Relaxed structures from a DFT study of an In vacancy near the interface of Al2O3 on cation-terminated In0.5Ga0.5As(001)

They can include metastable forms and reference structures, such as a clean host or a free molecule. Learned potentials proposed many of the starting structures, and made any amorphous part.

A periodic cell (Al58As48Ga28H2In27O98, charge +3), relaxed in r2SCAN:
261
Lattice="11.849 0 0 0 11.7451 0 0.4268 0.5867 31.418" pbc="T T T"
Ga 9.13 3.053 0.135
O 7.562 10.438 0.059
In 11.57 6.415 0.304
Ga 8.835 9.13 0.341
In 6.111 0.155 0.372
Ga 2.394 3.362 0.613
Ga 2.915 9.208 0.845
H 2.45 1.881 1.114
As 4.32 4.725 1.408
As 7.62 1.831 1.646
As 7.584 7.376 1.661
As 10.452 10.784 1.659
As 10.292 4.634 1.811
As 1.576 7.486 1.795
As 4.439 10.668 1.957
As 0.053 3.142 3.047
In 5.876 3.291 3.034
Ga 9.063 0.409 3.124
Ga 3.026 6.05 3.148
In 11.845 9.143 3.14
In 6.04 8.924 3.186
Ga 8.88 6.091 3.297
Ga 3.278 11.778 3.715
As 1.494 4.582 4.547
As 7.657 10.573 4.527
As 10.374 1.954 4.616
As 4.324 7.559 4.647
As 10.272 7.649 4.623
As 4.428 1.851 4.71
As 7.455 4.656 4.663
As 1.572 10.488 4.766
In 6.058 0.24 6.114
Ga 8.901 3.301 6.146
In 11.853 6.174 6.105
Ga 8.928 9.122 6.107
In 11.888 0.365 6.163
Ga 2.93 3.206 6.156
In 5.944 6.165 6.185
Ga 3.009 9.029 6.197
As 1.642 1.763 7.648
As 7.607 1.754 7.578
As 4.314 4.683 7.58
As 10.289 4.711 7.602
As 1.623 7.583 7.604
As 7.568 7.665 7.582
As 4.403 10.546 7.566
As 10.282 10.589 7.561
Ga 3.041 0.267 9.08
Ga 8.945 0.282 9.091
In 5.963 3.224 9.057
In 11.875 3.239 9.123
Ga 3 6.14 9.094
Ga 8.934 6.194 9.069
In 5.97 9.097 9.111
In 11.873 9.107 9.063
As 4.392 1.749 10.529
As 7.574 4.717 10.509
As 4.384 7.583 10.541
As 10.31 7.615 10.544
As 1.636 10.564 10.512
As 7.583 10.565 10.546
As 10.304 1.733 10.562
As 1.625 4.724 10.556
In 6.028 0.327 12.032
Ga 3.008 3.242 11.98
Ga 8.948 3.255 11.999
Ga 2.979 9.055 11.959
Ga 8.933 9.066 12.016
In 11.914 0.27 12.067
In 6.015 6.161 12.069
In 11.904 6.177 12.092
As 4.373 10.521 13.337
As 1.637 1.836 13.461
As 7.606 1.838 13.483
As 4.388 4.667 13.466
As 10.327 4.66 13.527
As 1.643 7.674 13.539
As 10.29 10.501 13.479
As 7.626 7.613 13.554
Ga 3.057 0.291 14.738
Ga 8.978 0.316 14.885
Ga 3.037 6.144 14.923
In 5.968 9.165 14.897
In 5.944 3.219 15.013
In 11.914 3.241 15.098
Ga 8.991 6.087 15.058
In 11.785 9.022 15.071
As 1.597 10.724 16.199
As 4.489 1.478 16.322
As 7.456 10.784 16.304
As 4.482 7.584 16.372
As 10.364 1.597 16.484
As 7.627 4.566 16.52
As 1.763 4.729 16.473
As 10.361 7.455 16.672
Ga 2.884 9.076 17.409
Ga 8.749 9.134 17.511
Ga 3.077 2.929 17.619
In 6.41 6.475 17.792
In 0.433 0.509 18.017
Ga 8.877 2.837 17.995
O 1.512 8.023 18.152
In 6.09 0.41 18.286
In 0.485 6.208 18.291
O 7.369 8.189 18.403
O 1.631 2.15 18.577
O 7.866 1.509 18.924
O 4.351 3.353 18.933
H 9.647 3.733 19
O 2.806 10.044 19.085
O 8.758 10.175 19.143
O 3.421 6.059 19.504
O 4.345 0.723 19.593
Al 1.353 8.995 19.599
O 5.735 10.271 19.681
O 0.769 4.661 19.756
Al 4.616 4.86 19.773
O 6.111 5.849 19.794
Al 7.228 9.32 19.778
O 11.499 9.355 19.851
O 11.68 11.781 19.946
Al 1.184 2.988 20.062
Al 10.207 10.663 20.133
Al 4.046 10.807 20.135
O 11.827 6.998 20.488
Al 4.396 2.27 20.562
Al 8.054 1.489 20.744
O 11.502 2.527 20.812
O 6.307 2.21 20.901
Al 3.154 6.847 20.987
O 2.305 8.345 20.951
O 9.616 0.516 21.124
O 2.633 2.966 21.085
Al 0.522 5.549 21.242
O 7.236 8.239 21.226
O 4.803 4.051 21.366
Al 6.25 6.732 21.357
Al 11.03 8.371 21.355
O 8.602 3.121 21.492
O 9.618 9.602 21.47
Al 11.458 0.866 21.613
O 3.221 10.65 21.801
Al 10.334 3.315 21.925
Al 6.749 3.712 21.891
O 7.386 11.939 21.928
O 2.186 5.696 21.995
O 4.606 6.966 21.998
O 4.332 1.239 22.169
O 11.02 4.932 22.222
O 1.275 0.951 22.379
Al 3.128 4.108 22.43
O 6.993 5.462 22.36
O 9.923 7.419 22.499
Al 8.521 8.583 22.535
O 0.379 9.078 22.526
Al 2.197 9.274 22.467
Al 6.019 1.124 22.575
Al 9.019 11.486 22.805
Al 2.903 12.144 22.804
O 10.9 11.482 23.063
O 11.039 2.358 23.251
O 6.564 2.73 23.353
Al 10.358 6.038 23.475
O 1.653 3.777 23.611
O 2.924 8.125 23.646
O 4.215 4.791 23.693
O 8.578 9.98 23.732
Al 1.059 2.097 23.768
Al 3.862 6.596 23.77
Al 11.85 10.247 23.814
O 7.633 7.697 23.893
O 8.864 1.166 23.967
Al 7.4 5.973 24.028
O 1.83 10.36 24.079
O 2.817 1.337 24.346
O 9.041 5.17 24.253
O 6.175 0.496 24.363
O 11.817 6.382 24.445
Al 7.359 1.798 24.583
Al 1.243 5.123 24.733
O 5.273 6.807 24.817
Al 10.351 1.669 24.873
Al 2.45 9.016 25.1
O 12.125 1.484 25.231
Al 8.22 8.944 25.153
O 11.065 9.54 25.226
Al 5.08 4.782 25.257
O 6.862 4.825 25.269
O 2.696 5.935 25.286
O 6.393 9.584 25.481
O 9.522 7.561 25.614
Al 8.58 4.122 25.713
Al 11.472 7.775 25.713
O 10.262 3.329 25.8
Al 6.045 11.277 25.821
Al 3.682 1.573 25.856
Al 5.448 8.174 25.93
O 4.608 3.142 26.017
O 7.835 2.505 26.09
O 1.315 8.328 26.235
O 3.789 8.825 26.226
O 1.075 4.333 26.333
O 9.79 12.218 26.292
O 4.573 11.931 26.548
Al 10.356 10.478 26.679
Al 0.755 1.054 26.826
O 8.675 9.669 26.787
Al 2.673 5.141 27.013
O 4.586 5.438 26.997
O 12.159 11.16 27.003
O 2.39 1.578 27.127
Al 11.465 3.64 27.08
O 11.236 6.535 27.052
Al 9.479 6.595 27.072
O 6.66 7.538 27.163
O 6.909 12.04 27.212
Al 8.454 1.206 27.34
O 8.797 5 27.277
Al 2.689 8.148 27.603
Al 4.872 3.758 27.773
O 11.582 2.054 27.901
O 2.044 6.492 28.016
Al 7.867 8.719 28.123
Al 5.679 6.376 28.173
O 10.969 9.338 28.163
Al 5.381 0.558 28.307
O 3.099 3.88 28.29
Al 0.386 6.157 28.411
O 4.305 7.73 28.422
O 8.905 2.599 28.546
O 6.351 4.63 28.509
O 9.02 7.383 28.539
Al 0.438 10.392 28.545
O 4.891 2.23 28.576
Al 8.089 4.165 28.716
O 11.813 4.465 28.699
O 2.038 9.558 28.698
Al 3.058 2.016 28.75
O 9.095 11.954 28.824
O 6.53 9.705 28.861
Al 10.413 1.39 29.145
O 3.702 11.971 29.094
Al 10.265 8.354 29.481
Al 5.339 8.6 29.548
Al 7.812 10.968 29.649
O 11.697 11.737 29.595
O 11.593 7.061 29.71
O 8.807 9.439 29.745
Al 3.083 10.533 29.749
O 6.218 7.073 29.818
O 6.431 12.147 29.777
Al 0.598 3.492 30.037
O 1.779 2.147 30.065
O 8.414 4.683 30.446
O 10.891 2.603 30.581
O 4.256 9.477 30.6
O 1.353 4.614 31.204
O 10.699 8.674 31.247
O 2.191 10.875 31.237
In 0.752 0.629 31.336
In 7.049 6.117 31.412

A periodic cell (Al58As48Ga28H2In27O98, charge +2, net moment 1 μB), relaxed in r2SCAN:
261
Lattice="11.849 0 0 0 11.7451 0 0.4268 0.5867 31.418" pbc="T T T"
Ga 9.154 3.109 0.119
O 7.951 10.644 0.101
In 11.456 6.619 0.283
In 6.177 0.061 0.443
Ga 2.446 3.418 0.614
Ga 2.966 9.199 0.849
Ga 9.077 9.356 0.79
H 2.502 1.978 1.285
As 4.408 4.793 1.384
As 7.644 1.864 1.633
As 7.64 7.509 1.717
As 10.302 4.711 1.782
As 1.564 7.512 1.794
As 10.661 10.889 1.905
As 4.452 10.67 1.993
As 0.07 3.2 3.027
In 5.897 3.327 3.042
Ga 3.051 6.06 3.113
Ga 9.065 0.503 3.175
Ga 2.94 0.378 3.295
Ga 8.898 6.13 3.307
In 6.032 8.977 3.252
In 0.143 9.136 3.327
As 1.529 4.603 4.54
As 4.409 1.833 4.622
As 10.418 2.017 4.639
As 7.687 10.618 4.553
As 7.489 4.684 4.669
As 4.322 7.571 4.657
As 10.294 7.662 4.663
As 1.72 10.575 4.78
In 6.026 0.295 6.064
In 0.091 0.364 6.133
Ga 2.998 3.203 6.108
In 11.895 6.183 6.117
Ga 8.956 9.155 6.126
Ga 8.928 3.336 6.163
In 5.96 6.181 6.177
Ga 3.052 9.079 6.206
As 1.676 1.791 7.627
As 7.614 1.769 7.56
As 4.336 4.694 7.575
As 10.32 4.736 7.621
As 1.66 7.61 7.606
As 7.583 7.686 7.583
As 4.446 10.582 7.581
As 10.317 10.625 7.564
In 5.988 3.239 9.045
Ga 3.059 0.294 9.067
Ga 8.961 0.31 9.077
In 11.91 3.247 9.113
Ga 3.021 6.153 9.086
Ga 8.954 6.218 9.068
In 5.998 9.121 9.114
In 11.899 9.123 9.055
As 4.412 1.769 10.528
As 7.593 4.733 10.507
As 4.406 7.598 10.537
As 10.332 7.638 10.544
As 1.659 10.583 10.508
As 7.613 10.585 10.547
As 10.325 1.752 10.557
As 1.65 4.737 10.556
Ga 2.996 9.067 11.95
In 6.043 0.339 12.023
Ga 3.028 3.253 11.979
Ga 8.967 3.269 11.992
Ga 8.955 9.083 12.015
In 11.929 0.281 12.057
In 6.031 6.173 12.062
In 11.922 6.187 12.083
As 4.389 10.531 13.332
As 1.652 1.845 13.459
As 7.622 1.849 13.476
As 4.406 4.677 13.468
As 10.344 4.671 13.525
As 7.645 7.621 13.549
As 1.66 7.681 13.534
As 10.311 10.514 13.481
Ga 3.069 0.296 14.733
Ga 8.988 0.323 14.879
Ga 3.048 6.148 14.92
In 5.981 9.168 14.886
In 5.96 3.223 15.01
In 11.924 3.245 15.094
Ga 9.008 6.096 15.055
In 11.801 9.023 15.066
As 1.613 10.724 16.197
As 4.5 1.482 16.319
As 7.464 10.789 16.294
As 4.497 7.584 16.365
As 10.37 1.602 16.483
As 7.644 4.566 16.517
As 1.773 4.729 16.473
As 10.379 7.457 16.67
Ga 2.901 9.073 17.403
Ga 8.758 9.132 17.49
Ga 3.078 2.923 17.617
In 6.415 6.463 17.79
In 0.432 0.499 18.012
Ga 8.88 2.833 17.999
O 1.53 8.019 18.144
In 6.092 0.405 18.282
In 0.508 6.201 18.305
O 7.379 8.182 18.38
O 1.631 2.138 18.57
O 7.864 1.505 18.922
O 4.348 3.34 18.934
H 9.646 3.726 19.011
O 2.826 10.034 19.084
O 8.764 10.174 19.119
O 3.395 6.035 19.506
O 4.349 0.71 19.596
Al 1.373 8.994 19.589
O 5.746 10.264 19.671
O 0.759 4.634 19.757
Al 4.602 4.846 19.777
O 6.093 5.84 19.786
Al 7.238 9.308 19.758
O 11.52 9.342 19.835
O 11.682 11.77 19.943
Al 1.179 2.965 20.062
Al 10.214 10.645 20.121
Al 4.06 10.794 20.141
O 11.823 6.967 20.468
Al 4.397 2.255 20.568
Al 8.045 1.478 20.744
O 11.498 2.505 20.815
O 6.302 2.205 20.901
O 2.3 8.326 20.946
Al 3.136 6.821 20.994
O 9.609 0.495 21.117
O 2.626 2.936 21.085
Al 0.503 5.521 21.243
O 7.229 8.217 21.195
Al 11.036 8.346 21.334
O 4.784 4.034 21.368
Al 6.235 6.718 21.355
O 9.621 9.553 21.419
O 8.598 3.101 21.498
Al 11.459 0.845 21.619
O 3.226 10.622 21.804
Al 10.33 3.291 21.931
Al 6.743 3.694 21.901
O 7.378 11.932 21.925
O 2.166 5.667 21.996
O 4.589 6.932 21.995
O 4.331 1.214 22.173
O 11.003 4.911 22.225
O 1.281 0.924 22.387
Al 3.111 4.081 22.43
O 6.967 5.442 22.357
O 9.931 7.396 22.48
Al 8.526 8.556 22.496
O 0.373 9.053 22.517
Al 2.192 9.248 22.47
Al 6.015 1.101 22.598
Al 9.01 11.492 22.804
Al 2.908 12.111 22.814
O 10.894 11.454 23.044
O 11.044 2.331 23.249
O 6.552 2.709 23.36
Al 10.327 6.022 23.48
O 1.649 3.749 23.616
O 2.909 8.088 23.642
O 4.194 4.743 23.706
O 8.577 9.965 23.678
Al 1.071 2.067 23.78
Al 3.847 6.554 23.792
O 7.63 7.682 23.839
Al 11.837 10.219 23.809
O 8.862 1.17 23.957
Al 7.323 5.975 24.04
O 1.818 10.323 24.078
O 8.997 5.168 24.243
O 6.186 0.473 24.382
O 2.829 1.279 24.367
O 11.794 6.345 24.452
Al 7.356 1.785 24.6
Al 1.237 5.101 24.742
O 5.298 6.784 24.766
Al 10.354 1.672 24.877
Al 8.197 8.932 25.095
Al 2.425 8.971 25.101
O 12.13 1.469 25.236
O 11.05 9.531 25.226
Al 5.067 4.666 25.259
O 6.837 4.783 25.262
O 2.682 5.925 25.292
O 6.373 9.542 25.403
O 9.499 7.554 25.569
Al 8.575 4.13 25.705
Al 11.433 7.75 25.703
O 10.271 3.341 25.798
Al 6.094 11.227 25.845
Al 3.717 1.464 25.883
Al 5.419 8.152 25.896
O 4.646 3.029 26.013
O 7.856 2.511 26.087
O 1.274 8.293 26.229
O 3.753 8.757 26.228
O 1.087 4.292 26.334
O 9.795 12.231 26.263
O 4.602 11.819 26.566
O 8.615 9.69 26.701
Al 10.312 10.483 26.666
Al 0.772 1.033 26.829
O 4.567 5.334 26.961
O 12.135 11.152 27.019
Al 11.465 3.654 27.088
Al 2.654 5.089 27.054
O 11.169 6.539 27.061
Al 9.404 6.632 27.059
O 6.599 7.468 27.091
O 2.422 1.489 27.15
O 6.968 12.042 27.208
Al 8.49 1.241 27.331
O 8.77 5.014 27.263
Al 2.63 8.074 27.593
Al 4.896 3.649 27.776
O 11.625 2.069 27.897
O 1.949 6.437 28.024
Al 7.66 8.817 28.034
Al 5.642 6.319 28.134
O 10.85 9.414 28.186
O 3.13 3.794 28.302
O 4.198 7.553 28.415
Al 5.441 12.098 28.351
O 6.334 4.589 28.509
Al 12.131 6.19 28.457
O 8.887 7.438 28.479
O 6.102 9.712 28.465
O 4.946 2.095 28.561
O 8.922 2.63 28.555
Al 12.234 10.388 28.567
Al 8.089 4.188 28.717
O 11.806 4.471 28.715
O 1.973 9.505 28.698
Al 3.113 1.917 28.775
O 9.24 12.009 28.783
O 3.727 11.887 29.142
Al 10.501 1.45 29.168
Al 10.025 8.459 29.45
Al 5.218 8.563 29.427
O 8.468 9.467 29.548
O 11.744 11.762 29.638
O 6.219 7.115 29.741
O 11.416 7.124 29.711
Al 3.038 10.459 29.751
Al 8.084 11.131 29.758
O 6.537 12.009 29.835
Al 0.666 3.505 30.038
O 1.829 2.128 30.096
O 8.441 4.744 30.429
O 10.941 2.636 30.593
O 4.193 9.375 30.581
O 1.407 4.632 31.185
O 10.553 8.861 31.16
O 2.181 10.822 31.254
In 0.82 0.632 31.379
In 7.114 6.272 31.365

A periodic cell (Al58As48Ga28H2In27O98, charge +1), relaxed in r2SCAN:
261
Lattice="11.849 0 0 0 11.7451 0 0.4268 0.5867 31.418" pbc="T T T"
Ga 9.199 3.153 0.124
O 7.981 10.655 0.111
In 11.441 6.702 0.24
In 6.222 0.093 0.471
Ga 9.123 9.393 0.821
Ga 2.03 4.193 0.881
Ga 2.992 9.209 0.858
As 4.451 4.781 1.41
As 7.718 1.872 1.658
As 10.425 4.765 1.737
As 7.728 7.491 1.732
As 1.618 7.488 1.79
As 10.694 10.915 1.945
As 4.538 10.613 2.01
H 2.084 0.972 2.294
As 0.479 3.396 2.672
In 5.944 3.294 3.066
Ga 3.197 6.12 3.18
Ga 3.031 0.276 3.347
Ga 9.144 0.552 3.289
Ga 8.971 6.086 3.335
In 6.139 8.961 3.265
In 0.193 9.128 3.325
As 1.662 4.635 4.498
As 4.462 1.776 4.641
As 10.479 2.062 4.65
As 7.755 10.604 4.572
As 7.552 4.628 4.696
As 4.429 7.617 4.705
As 10.349 7.642 4.678
As 1.733 10.564 4.829
In 6.07 0.246 6.081
In 11.862 0.377 6.107
Ga 3.025 3.157 6.093
In 11.912 6.093 6.1
Ga 8.997 9.128 6.145
Ga 8.958 3.171 6.181
In 6.019 6.135 6.181
Ga 3.071 9.072 6.222
As 1.682 1.743 7.607
As 7.589 1.717 7.634
As 4.365 4.657 7.568
As 10.314 4.677 7.616
As 1.68 7.557 7.586
As 7.62 7.651 7.599
As 4.468 10.558 7.608
As 10.352 10.577 7.604
Ga 3.067 0.276 9.062
Ga 8.976 0.262 9.094
In 5.983 3.207 9.074
In 11.934 3.217 9.091
Ga 3.046 6.12 9.071
Ga 8.988 6.177 9.069
In 6.023 9.086 9.114
In 11.928 9.063 9.055
As 7.61 4.705 10.514
As 4.423 7.567 10.539
As 1.676 10.547 10.506
As 4.406 1.742 10.552
As 10.348 1.725 10.556
As 1.669 4.706 10.551
As 10.354 7.599 10.56
As 7.626 10.544 10.571
Ga 3.014 9.041 11.946
In 11.945 0.249 12.046
In 6.054 0.312 12.024
Ga 3.032 3.23 11.987
Ga 8.986 3.24 11.986
Ga 8.974 9.048 12.023
In 6.049 6.146 12.06
In 11.944 6.151 12.081
As 4.401 10.506 13.339
As 1.657 1.818 13.465
As 7.638 1.825 13.477
As 10.359 4.644 13.53
As 4.418 4.657 13.473
As 1.676 7.657 13.535
As 10.326 10.491 13.485
As 7.658 7.592 13.559
Ga 3.079 0.275 14.733
Ga 9.003 0.302 14.876
Ga 3.063 6.13 14.92
In 5.996 9.146 14.886
In 5.976 3.202 15.004
In 11.934 3.218 15.095
Ga 9.024 6.073 15.054
In 11.818 9.002 15.061
As 1.621 10.71 16.201
As 4.507 1.471 16.32
As 7.474 10.774 16.293
As 4.508 7.569 16.37
As 10.378 1.583 16.491
As 7.654 4.549 16.52
As 1.781 4.714 16.47
As 10.39 7.443 16.671
Ga 2.914 9.064 17.403
Ga 8.773 9.124 17.488
Ga 3.088 2.917 17.616
In 6.431 6.454 17.786
In 0.444 0.491 18.017
Ga 8.889 2.825 17.997
O 1.543 8.01 18.146
In 6.098 0.401 18.274
In 0.516 6.194 18.293
O 7.393 8.175 18.378
O 1.639 2.134 18.573
O 7.864 1.503 18.923
O 4.356 3.339 18.935
H 9.658 3.712 19.012
O 2.833 10.032 19.084
O 8.772 10.174 19.116
O 3.402 6.034 19.505
O 4.357 0.71 19.6
Al 1.378 8.989 19.586
Al 7.245 9.308 19.749
O 5.751 10.26 19.665
O 0.764 4.639 19.757
Al 4.609 4.847 19.775
O 6.1 5.84 19.785
O 11.527 9.347 19.827
O 11.691 11.774 19.953
Al 1.187 2.969 20.059
Al 10.221 10.652 20.119
Al 4.066 10.795 20.139
O 11.834 6.976 20.47
Al 4.402 2.255 20.571
Al 8.045 1.484 20.743
O 11.504 2.513 20.809
O 6.305 2.212 20.902
O 2.309 8.33 20.944
Al 3.143 6.824 20.991
O 9.61 0.503 21.114
O 2.633 2.941 21.083
Al 0.508 5.527 21.243
O 7.237 8.221 21.187
Al 11.044 8.353 21.331
O 4.789 4.039 21.369
Al 6.241 6.723 21.352
O 9.632 9.56 21.416
O 8.602 3.108 21.495
Al 11.464 0.857 21.625
O 3.237 10.627 21.802
Al 10.334 3.298 21.925
Al 6.747 3.7 21.903
O 7.378 11.938 21.924
O 2.173 5.673 21.994
O 4.596 6.939 21.99
O 4.335 1.218 22.18
O 11.005 4.919 22.223
O 1.29 0.931 22.39
Al 3.12 4.087 22.428
O 6.969 5.448 22.355
O 9.936 7.404 22.471
Al 8.532 8.565 22.488
O 0.382 9.065 22.511
Al 2.202 9.255 22.464
Al 6.018 1.105 22.606
Al 9.013 11.501 22.8
Al 2.913 12.11 22.827
O 10.898 11.462 23.041
O 11.051 2.331 23.237
O 6.557 2.713 23.361
Al 10.327 6.034 23.479
O 1.655 3.758 23.605
O 2.919 8.102 23.639
O 4.202 4.75 23.705
O 8.579 9.974 23.667
Al 1.083 2.077 23.78
Al 3.852 6.563 23.794
O 7.63 7.695 23.827
Al 11.847 10.232 23.803
O 8.866 1.179 23.951
Al 7.317 5.99 24.038
O 1.832 10.34 24.067
O 8.993 5.183 24.236
O 6.195 0.478 24.388
O 2.836 1.287 24.376
O 11.8 6.36 24.439
Al 7.362 1.791 24.603
Al 1.244 5.116 24.728
O 5.308 6.8 24.758
Al 10.357 1.681 24.87
Al 8.196 8.944 25.085
Al 2.435 8.987 25.098
O 12.135 1.488 25.234
O 11.054 9.548 25.214
Al 5.07 4.669 25.262
O 6.838 4.793 25.256
O 2.688 5.942 25.278
O 6.372 9.554 25.393
O 9.501 7.57 25.55
Al 8.573 4.145 25.701
Al 11.439 7.769 25.695
O 10.268 3.353 25.769
Al 3.723 1.474 25.898
Al 5.42 8.165 25.895
Al 6.101 11.236 25.859
O 4.655 3.036 26.012
O 7.86 2.524 26.084
O 1.279 8.316 26.219
O 3.756 8.769 26.228
O 9.798 0.503 26.26
O 1.093 4.298 26.308
O 4.608 11.828 26.573
O 8.612 9.713 26.681
Al 10.315 10.502 26.656
Al 0.786 1.049 26.827
Al 2.653 5.103 27.048
O 4.57 5.347 26.956
O 11.175 6.572 27.048
Al 9.412 6.655 27.048
O 12.151 11.167 27.002
Al 11.462 3.665 27.053
O 6.595 7.482 27.086
O 2.431 1.501 27.164
O 6.975 12.06 27.216
Al 8.497 1.26 27.338
O 8.775 5.036 27.251
Al 2.628 8.09 27.597
Al 4.898 3.664 27.779
O 11.634 2.087 27.879
O 1.939 6.452 28.004
Al 7.65 8.845 28.02
Al 5.647 6.334 28.14
O 10.842 9.457 28.163
O 3.126 3.805 28.281
O 4.195 7.56 28.416
O 6.079 9.731 28.437
Al 5.448 12.109 28.371
O 8.932 2.654 28.539
O 6.343 4.606 28.503
Al 12.123 6.203 28.459
O 8.883 7.474 28.452
O 4.951 2.11 28.564
O 11.75 4.488 28.649
Al 0.387 10.415 28.559
Al 8.105 4.214 28.721
O 1.972 9.525 28.703
Al 3.118 1.943 28.8
O 9.255 12.038 28.791
Al 10.52 1.481 29.167
O 3.729 11.908 29.155
Al 10.016 8.502 29.425
Al 5.218 8.579 29.421
O 8.452 9.497 29.525
O 11.77 11.793 29.626
O 6.228 7.138 29.742
O 11.392 7.18 29.67
Al 3.035 10.481 29.766
Al 8.106 11.16 29.775
O 6.551 12.02 29.853
Al 0.682 3.553 29.965
O 1.831 2.173 30.12
O 8.466 4.763 30.424
O 10.969 2.674 30.573
O 4.194 9.39 30.573
O 1.356 4.893 30.873
O 10.581 8.956 31.111
O 2.203 10.855 31.279
In 0.822 0.662 31.388
In 7.102 6.273 31.388
